DFT results

amorphous 80.2SiO2·15.6P2O5·4.2La2O3 by r2SCAN with HSE06's shift (remark: a learned potential made the glass) => n(633 nm) 1.525
amorphous Sn33Zn30Zr23Hf14 oxide by r2SCAN with HSE06's shift (remark: a learned potential made the glass) => n(633 nm) 2.070